First-principles data

[r2SCAN+rVV10] W3MoSe3Te5 (space group Cm), P-on-Se substitution (P_{Se}) (site 3 of 3), 1 in 6: lattice parameter a = 28.14 Å, b lattice parameter = 3.455 Å, unit-cell edge length c = 5.975 Å, average distance from the dopant site to its 3 nearest neighbors = 2.388 Å, volume change per atom = -0.915 %